Simulation summary

| formula | system | method | remark | result |
|---|---|---|---|---|
| bare β-Mo2N(001) | reaction Hf(NMe2)4 → Hf(NMe2)3* + NMe2* (Hf(NMe2)4 = tetrakis(dimethylamido)hafnium), simulation cell cross-section 1.44 nm² | rev-vdW-DF2//r2SCAN+rVV10 | not checked against measurements; its electronic state is in doubt; r2SCAN+rVV10's magnetism here may be an artefact; the slab has a lower form | energy change of reaction from isolated reactants to adsorbed products -3.06 eV |
| methylated amorphous SiO2 (a model of SiOCH), with 2.8 Si-CH3 and 1.4 OH per nm², carrying the product of O-H* + Ru(dmpd)2 → O-Ru(dmpd)* + Hdmpd | reaction Ru(dmpd)* + H2 → RuH* + Hdmpd, simulation cell cross-section 1.45 nm² | r2SCAN+rVV10 | not checked against measurements; one patch of a glass that a learned potential made; the precursor's own reaction is doubtful; the slab may have a lower form | energy change of reaction from isolated reactants to adsorbed products -0.44 eV; overall energy change of reaction from isolated reactants to isolated products 3.08 eV; reaction energy from the separated reactants to the separated products, with the surface annealed 2.60 eV; by-product desorption energy 3.53 eV |
| β-Si3N4(0001) with 6.0 OH and 6.0 NH per nm², carrying the product of O-H* + RuCp2 → O-Ru(C5H5)* + CpH | reaction Ru(C5H5)* + H2 → RuH* + CpH, simulation cell cross-section 1.50 nm² | rev-vdW-DF2//r2SCAN+rVV10 | not checked against measurements; the slab has a lower form | overall energy change of reaction from isolated reactants to isolated products 2.67 eV |
| amorphous HfO2 with 6.7 OH per nm² | reaction O-H* + HfCl4 → O-HfCl3* + HCl at a full inhibitor layer of CF3C2H4SH (bound by CF3C2H4SH + OH* → C3H4SF3* + H2O; 3.3 per nm²), 1.19 nm² cell | optB88-vdW//r2SCAN+rVV10 | not checked against measurements; one patch of a glass that a learned potential made | energy change of reaction from isolated reactants to adsorbed products -0.72 eV |
| H-passivated 4H-SiC(0001) with one H atom per top-layer Si | reaction Si-H* + MoF6 → Si-MoF5* + HF, simulation cell cross-section 0.98 nm² | rev-vdW-DF2//r2SCAN+rVV10 | not checked against measurements; on the hexagonally stacked one of this polytype's two terraces | energy change of reaction from isolated reactants to adsorbed products 1.53 eV; overall energy change of reaction from isolated reactants to isolated products 1.72 eV; by-product desorption energy 0.18 eV |
| hydroxylated hexagonal La2O3(0001), with 10.0 OH per nm² | reaction MoO2Cl2 → MoO2Cl* + Cl* at a full inhibitor layer of aniline (bound by aniline + OH* → C6H6N* + H2O; 3.3 per nm²), 1.20 nm² cell | HSE06-D3(BJ)//r2SCAN+rVV10 | not checked against measurements; other bonds change too; the slab has a lower form; the surface has many forms, and lower ones may exist | energy change of reaction from isolated reactants to adsorbed products -1.59 eV |
| wurtzite-structure (B4) CoO(0001) with 5.7 bridging OH per nm², standing in for the native oxide of cobalt | reaction Mo(PhEt)2 → C16H19Mo* + H* (by C-H scission; Mo(PhEt)2 = bis(ethylbenzene)molybdenum), simulation cell cross-section 1.40 nm² | r2SCAN+rVV10 | not checked against measurements | energy change of reaction from isolated reactants to adsorbed products 0.54 eV |
| clean (100) surface of copper | reaction HfCp(NMe2)3 → Hf(NMe2)3* + C5H5* (HfCp(NMe2)3 = (cyclopentadienyl)tris(dimethylamido)hafnium), simulation cell cross-section 1.01 nm² | rev-vdW-DF2//r2SCAN+rVV10 | not checked against measurements | energy change of reaction from isolated reactants to adsorbed products -1.64 eV |
| amorphous MoO3 with 4.1 OH per nm² (a model of molybdenum's native oxide) | reaction Ru(tmm)(CO)3 → Ru(tmm)(CO)2* + CO (Ru(tmm)(CO)3 = tricarbonyl(trimethylenemethane)ruthenium) at a full inhibitor layer of butanethiol (bound by BuSH + OH* → C4H9S* + H2O; 4.1 per nm²), 1.46 nm² cell | HSE06-D3(BJ)//r2SCAN+rVV10 | not checked against measurements; one patch of a glass that a learned potential made | energy change of reaction from isolated reactants to adsorbed products 1.34 eV |
| Si0.5Ge0.5(100), with OH on each dimer's Si and H on its Ge, on alternate sides of the row | reaction O-H* + RuO4 → O-RuO3(OH)*, 1.22 nm² cell | optB88-vdW//r2SCAN+rVV10 | not checked against measurements; one random arrangement of the alloy | energy change of reaction from isolated reactants to adsorbed products -0.85 eV |
| bare Pnma-NiSi(010) (b < a, c) | reaction Ru(dmbd)(CO)3 → C9H9O3Ru* + H* (by C-H scission; Ru(dmbd)(CO)3 = tricarbonyl(2,3-dimethylbutadiene)ruthenium), simulation cell cross-section 1.13 nm² | r2SCAN+rVV10 | not checked against measurements; the slab has a lower form | reaction energy to the adsorbed products relative to the separated reactants (annealed surface) -1.88 eV |
| clean (110) surface of molybdenum | reaction MoCl5 → MoCl4* + Cl* at a full inhibitor layer of phenylphosphonic acid (bound by PhPO3H2 → PC6H6O3* + ½ H2; 2.0 per nm²), simulation cell cross-section 1.54 nm² | rev-vdW-DF2//r2SCAN+rVV10 | not checked against measurements; other bonds change too; the inhibitors move aside, over an unknown barrier | energy change of reaction from isolated reactants to adsorbed products -3.12 eV |